Simulation summary

DFT (PBE) gives the Al2NiCo(110) surface [No. 123] (4.0 Å slab) an average DOS within approximately ±0.2 eV of the Fermi level of 0.811 states/eV per atom.

DFT (PBEsol) gives the Pb4Pt(100) surface [No. 125] (6.7 Å slab) an average DOS within approximately ±0.2 eV of the Fermi level of 0.351 states/eV per atom.